DFT results

According to rVV10, SnPt2S2Se4 (space group Cm) (remark: doubtful: the gap is so narrow that the bands may be crossed or inverted) has a calculated band gap of 0.07 eV.
At the GW (G0W0 from r2SCAN) level, ordered In0.5Al0.5P0.75Sb0.25 (space group R3m) (+2% isotropic strain within the (11-20) plane) shows a calculated band gap of 0.98 eV.